tetragonal Ga3CuIr4 (No. 139), neutral copper on the gallium site (8-fold site), 32-atom simulation cell, with respect to the elemental phases by HSE06 hybrid DFT (remark: doubtful: it includes the strain energy of another functional's geometry) → E_f 2.2 eV
LaTaN2O (P21/m), (010) surface, 5.8 Å film by HSE06 hybrid DFT → electron affinity 1.5 eV
cubic GaPtGe (No. 216), (110) surface plane, slab thickness = 4.2 Å by r2SCAN+SOC → theoretical band gap 0.0 eV
orthorhombic ordered Cd0.2Hg0.8S0.4Se0.6 (No. 44), (100) surface plane, slab thickness = 8.5 Å by BEEF-vdW → ionization energy 5.7 eV
Ba2ZnGa3Al4 (C222), Cd substituting for Ga (5-fold site), 1 in 9 by r2SCAN meta-GGA → cell parameter a 6.395 Å, lattice constant b 6.408 Å, cell length c 11.13 Å, ⟨d⟩ from the doped site to its 5 NNs 2.780 Å, atomic volume change ΔΩ/Ω_0 1.296 %
monoclinic SnZrS4 (No. 8) by r2SCAN+SOC → theoretical smallest valence-to-conduction band gap at the same k-point 1.133 eV
trigonal Cu4AgNi (No. 164), (10-10) surface plane, slab thickness = 6.7 Å by HSE06 hybrid DFT → magnetic moment 0.1 μ_B/atom
YScAgZn (F-43m), (110) surface, 4.9 Å film by GGA-PBEsol → near-Fermi-level density of states (DOS, window half-width ≈ 0.2 eV) 0.972 states/eV per atom
tetragonal CuFe2Zr3 (No. 123), (110) surface plane, slab thickness = 4.4 Å by PET-OMat-S (machine-learned potential) → surface energy σ 1.4 J/m2
trigonal Ni2ScB (No. 153) by HSE06 hybrid DFT → theoretical occupied-unoccupied gap 0.000 eV
rhombohedral ordered Ba0.75Sr0.25Mg2 (No. 160), neutral interstitial magnesium, 48-atom simulation cell, with respect to the elemental phases by GGA-PBEsol → E_f 1.5 eV
orthorhombic Ru2Mn4Nb5Hf (No. 44), dopant pair: middle by HSEsol (remark: doubtful: it includes the strain energy of another functional's geometry) → energy of the pair relative to the two isolated defects -0.214 eV
tetragonal CuZr4Sc (No. 123) by GGA-PBEsol → cell volume per atom 21 Å^3/atom
orthorhombic Al2In5N2P5 (No. 44), neutral hydrogen in an interstitial position, 28-atom simulation cell, with respect to the elemental phases by HSE06 hybrid DFT (remark: doubtful: it includes the strain energy of another functional's geometry) → E_f 1.8 eV
orthorhombic GaCu3Y2Ge4 (No. 21), lithium on the copper site (4-fold site), on 1 of 9 sublattice sites by r2SCAN+SOC → near-Fermi-level density of states (DOS, window half-width ≈ 0.4 eV) 0.196 states/eV per atom
orthorhombic AlCoNb (No. 62), (100) surface plane, slab thickness = 9.0 Å by r2SCAN meta-GGA → near-Fermi-level density of states (DOS, window half-width ≈ 0.2 eV) 0.815 states/eV per atom
Ba2TiNbO6 (P4/mmm), neutral Nb interstitial, 30-atom cell, from the pure elements by LAK (remark: doubtful: it includes the strain energy of another functional's geometry) → E_f 8.6 eV
monoclinic Sn3Ge7Si2 (No. 8), arsenic on the germanium site (site 3 of 7), on 1 of 21 sublattice sites by MS0 (remark: doubtful: it includes the strain energy of another functional's geometry) → substitutional energy 0.5 eV
monoclinic WYO4 (No. 15) by r2SCAN meta-GGA → near-Fermi-level density of states (DOS, window half-width ≈ 0.4 eV) 0.439 states/eV per atom
GeSi2 (I41/amd) by r2SCAN meta-GGA → cell parameter a 3.898 Å, cell length c 16.51 Å
orthorhombic Sr2CuO3 (distrontium cuprate) (No. 71), phosphorus on the oxygen site (next to 2 Cu), on 1 of 15 sublattice sites by r2SCAN+rVV10 (remark: doubtful: it includes the strain energy of another functional's geometry) → substitutional energy 5.9 eV
In4N2PSb (Amm2), Sn substituting for Sb, 1 in 4 by HSE06 hybrid DFT → near-Fermi-level density of states (DOS, window half-width ≈ 0.4 eV) 0.097 states/eV per atom
chalcopyrite ZnGeAs2 (I-42d), Na substituting for Ge, 25% Na by PBEsol+D3(BJ) → theoretical occupied-unoccupied gap 0.000 eV
NaLiMgZrSe4 (P2/m) by TM → formation enthalpy -1.3 eV per atom
monoclinic Mg2C3 (magnesium sesquicarbide) (No. 12), (100) surface plane, slab thickness = 14.0 Å by HSE06 hybrid DFT → surface energy σ 1.7 J/m2
orthorhombic ReMo3S6Se2 (No. 25), neutral interstitial selenium, 24-atom simulation cell, with respect to the elemental phases by SOGGA (remark: doubtful: it includes the strain energy of another functional's geometry) → E_f 2.0 eV
monoclinic PtFeSb6 (No. 12), nickel on the platinum site, on 1 of 4 sublattice sites by r2SCAN meta-GGA → cell parameter a 13.02 Å, lattice constant b 9.197 Å, cell length c 9.208 Å, ⟨d⟩ from the doped site to its 6 NNs 2.588 Å, atomic volume change ΔΩ/Ω_0 -1.048 %
orthorhombic Al6Mn (No. 63) by MGGAC → near-Fermi-level density of states (DOS, window half-width ≈ 0.4 eV) 0.245 states/eV per atom
tetragonal CuAlTe2 (copper aluminum ditelluride) (No. 122), iron on the copper site, on 1 of 8 sublattice sites by r2SCAN+rVV10 → net spin magnetic moment per cell 3 μB, maximum local spin moment 2.799 μB
Sc2TiO5 (Cmcm), (001) surface, 15.0 Å film by GGA-PBEsol → ionization energy 7.3 eV
tetragonal GaV4Ge (No. 123), (110) surface plane, slab thickness = 8.9 Å by r2SCAN meta-GGA → magnetic moment 0.6 μ_B/atom
cubic AlCoMn2 (No. 216) by BEEF-vdW (remark: doubtful: the moment doesn't fit the electron count, so bands are partly filled on this k-mesh) → maximum local spin moment 3.219 μB